Calculated properties

Compound  Symmetry  System  expt.  Functional  Remark  Calculated smallest direct gap [eV]
SiC  R3m  -  SiC (3C, F-43m): smallest direct gap 5.8 eV (X5v-X1c critical point transition, assigned with band calculation, reflectivity)  r2SCAN  -  1.999
Bi2MoO6  Cmce  at a pressure of 4 GPa  -  PBEsol  doubtful: the gap is so narrow that the bands may be crossed or inverted  0.176